Calculated properties

## amorphous InGaZnO4, In atom (bonded to 6 O; 3.71 Å from the defect) at an O vacancy holding one H (charge +1; as H on metal; the missing O was bonded to 3 In and 1 Zn; nearest metals Zn at 2.1 Å, In at 2.1 Å, In at 2.6 Å, In at 2.8 Å and Ga at 3.0 Å)
LAK on r²SCAN geometries results
remark: such values missed their lab check, which had only other elements; a learned potential made the glass; the structure isn't a minimum in HSE06
indium-115 quadrupolar coupling C_Q: 248 MHz